First-principles data

crystal, space group, functional, bulk modulus K [GPa]
La2NiZnSi2, Pmm2, PET-OMat-S (machine-learned potential), 80
Ti4GaO2S, P-6m2, PBEsol, 178
MgZr2Ge, P4/mmm, PET-MAD-S 1.6 (machine-learned potential), 88
CsCd4Bi3, P4/mmm, PBEsol, 26
Mg2NiCu, Fm-3m, r2SCAN, 88
YPdGe2, R-3m, PBEsol, 106
Ti2PtS3Se3, P3m1, HSE06+D3(BJ), 52
ZrTiRuN3, P312, PBEsol, 289
AlB4P4Sb, I-4, PET-OMat-S (machine-learned potential), 122
SrGeCl, R-3m, PET-MAD-S 1.6 (machine-learned potential), 22
SnGeSi2O8, Cmmm, PET-OMAD-S (machine-learned potential), 245
Li2RuIn, F-43m, SevenNet-l3i5 (machine-learned potential), 84
Hg3ZnSe3Te, Pm, PET-OMat-S (machine-learned potential), 41
Sr2Mg2PdPtSi4, C222, PBEsol, 87
BaSrHgP2, Cmc21, PBEsol, 47
Mg5ZnTe6, P31m, PBEsol, 38